Crystal; System; Functional; Minimum N-Ru distance [angstrom]; QTAIM (Bader) atomic charge of the N solute [e]; Δδ_n (normal expansion, relative to clean GB) [angstrom]
N at the (21-31) twin boundary in hcp Ru; interstitial, 3.21 solute atoms per nm²; r2SCAN; 1.95; -1.00; 0.15